An ordered monolayer of the alcohol C4H10O (R-OH → RO* + H*, R = butyl, H* on a surface anion) on bare RuO2(110) (2.55 molecules per nm², 1 per cell) was studied in optB88-vdW on rev-vdW-DF2 geometries (remark: not checked against measurements; r2SCAN+rVV10's magnetism here may be an artefact; without spin, though the layer may be magnetic), where its SAM formation energy per molecule vs the unfunctionalized surface and gas-phase precursor (negative if exothermic) equals -2.40 eV.
An ordered monolayer of the carboxylic acid C11H5F17O2 (R-COOH → RCOO* + H*, R = 1H,1H,2H,2H-perfluorodecyl, H* on a surface anion) on bare tetragonal SrTiO3(001), SrO-ended (3.3 molecules/nm², 1 per cell) was studied in optB88-vdW on rev-vdW-DF2 geometries (remark: not checked against measurements), where its SAM formation energy per molecule vs the unfunctionalized surface and gas-phase precursor (negative if exothermic) equals -3.46 eV.
An ordered monolayer of the carboxylic acid C7H6O2 (R-COOH → RCOO* + H*, R = phenyl, H* on a surface anion) on bare GaN(10-10) (4.06 molecules per nm², 2 per cell) was studied in r2SCAN+rVV10 on rev-vdW-DF2 geometries (remark: not checked against measurements), where its SAM formation energy per molecule vs the unfunctionalized surface and gas-phase precursor (negative if exothermic) equals -3.72 eV.
Within optB88-vdW on rev-vdW-DF2 geometries, an ordered monolayer of the phosphonic acid C8H19O3P (R-PO(OH)2 → RPO3H* + H*, R = octyl, H* on a surface anion) on bare rutile SnO2(110) (2.33 molecules per nm², 1 per cell) (remark: not checked against measurements; sensitive to the slab's thickness; protons moved, so the layer isn't quite the equation's product) is found to have a SAM formation energy per molecule vs the unfunctionalized surface and gas-phase precursor (negative if exothermic) of -4.58 eV.
Within optB88-vdW on rev-vdW-DF2 geometries, an ordered monolayer of the amine C18H39N (R-NH2 → RNH2*, R = octadecyl) on clean α-Al2O3(1-102) surface (2.74 molecules/nm², 2 per cell) (remark: not checked against measurements) is found to have a SAM formation energy per molecule vs the unfunctionalized surface and gas-phase precursor (negative if exothermic) of -3.77 eV.
An ordered monolayer of the thiol C6HF5S (R-SH → RS* + H*, R = pentafluorophenyl, H* on a surface anion) on wurtzite ZnO, clean (10-10) surface (3.98 molecules/nm², 2 per cell) was studied in rev-vdW-DF2 (remark: not checked against measurements), where its SAM formation energy per molecule vs the unfunctionalized surface and gas-phase precursor (negative if exothermic) equals -2.13 eV and its areal reaction energy ΔE/A (uncoated surface and gas as reference, ΔE < 0 favorable) equals -8.5 eV/nm².
Within optB88-vdW on rev-vdW-DF2 geometries, an ordered monolayer of the carboxylic acid C9H18O2 (R-COOH → RCOO* + ½ H2, R = octyl) on pristine NiAl(110) (3.46 molecules/nm², 2 per cell) (remark: not checked against measurements) is found to have a SAM formation energy per molecule vs the unfunctionalized surface and gas-phase precursor (negative if exothermic) of -2.48 eV.
An ordered monolayer of the sulfonic acid C8H18O3S (R-SO3H → RSO3* + ½ H2, R = octyl) on pristine RuAl(110) (3.99 molecules/nm², 1 per cell) was studied in rev-vdW-DF2 (remark: not checked against measurements; r2SCAN+rVV10's magnetism here may be an artefact), where its SAM formation energy per molecule vs the unfunctionalized surface and gas-phase precursor (negative if exothermic) equals -2.22 eV, its areal reaction energy ΔE/A (uncoated surface and gas as reference, ΔE < 0 favorable) equals -8.8 eV/nm² and its substrate work function before coating equals 4.96 eV.
An ordered monolayer of the thiol C8H18S (R-SH → RS* + ½ H2, R = octyl) on (111) face of bare aluminum (3.63 molecules/nm², 1 per cell) was studied in rev-vdW-DF2 (remark: not checked against measurements; a thicker slab binds a little more weakly), where its SAM formation energy per molecule vs the unfunctionalized surface and gas-phase precursor (negative if exothermic) equals -1.86 eV and its areal reaction energy ΔE/A (uncoated surface and gas as reference, ΔE < 0 favorable) equals -6.7 eV/nm².